| Formula | Space group | Case | Method | Remark | Quadrupole coupling eQVzz/h of ²⁷Al [MHz] | Net spin on the atom (in its Voronoi cell) [electrons] |
|---|---|---|---|---|---|---|
| wurtzite AlN | P6_3mc | aluminum antisite on the nitrogen site, charge +3, spin 1/2, about C1 symmetry, nucleus: Al with 3 N at 1.83 to 1.87 Å and 1 Al at 2.54 Å, 2.54 Å from the atom with the most spin | DD-PBE0 on HSE06 geometries | this charge is never the stable one | 14.4 | 0.104 |